DFT results

* clean Ge(111)-(2×2) with adatoms, neutral Sn atom on Ge's site, 1.66 nm² cell: r²SCAN+rVV10 mean length of the Sn atom's bonds to the host (in an adatom's place) 2.81 Å, mean length of the Sn atom's bonds to the host (in the top atomic layer (a site that bears an adatom)) 2.69 Å, average length of the Sn–host bonds at a top-layer threefold site 2.67 Å, average Sn–host bond length for Sn in the second atomic layer 2.65 Å, d_mean of the Sn–host bonds, Sn in the 3rd atomic layer 2.62 Å, average bond length between a Sn atom in the sixth atomic layer and its host neighbors 2.59 Å